A surface Mo atom (bonded to 10 Mo, and to 2 C and Mo of the adsorbate; 0.1 Å above the adsorbate-free surface's top heavy atom) beside the adsorbed product of the step Mo(CO)6 → Mo(CO)5* + CO* on adsorbate-free Mo (110) facet (θ = 0.89 nm⁻²) was studied in RPBE ΔSCF on r2SCAN+rVV10 geometries (remark: its lab check passed, but had no case like this; the product may have lower forms), where its binding energy E_b of the molybdenum 3d5/2 level with respect to the Fermi energy after calibration to one experimental line equals 227.85 eV and its XPS chemical shift of Mo 3d5/2 from the substrate component equals -0.04 eV.